Calculated properties

Compound, Space group, Functional, Electron λ_mfp(300 K) [nm]
Ti8C3N4, P4332, "phonons alone in PBEsol, at 300 K", 4.8
K2Sc6Te9, P-62m, "phonons alone in PBEsol, at 300 K", 6.7